Calculated properties

Within r²SCAN-D4//PBE0-D3(BJ), the gas-phase reaction La(OtBu)3 + NH3 → La(NH2)(OtBu)2 + tBuOH (remark: not checked against measurements) is found to have a 298 K reaction enthalpy of 92.6 kJ mol⁻¹.
Within PW6B95-D3(BJ)//ωB97X-D3(BJ), the gas-phase protolysis Rh(Me-amd)(CO)2 + HI → RhI(CO)2 + HMe-amd (HMe-amd: N,N'-dimethylacetamidine, Me-amd: N,N'-dimethylacetamidinate) (remark: the same calculation in ωB97M-V missed its lab check on transition metals' reaction enthalpies) is found to have a ΔHr(T = 298 K) of 10.1 kJ mol⁻¹.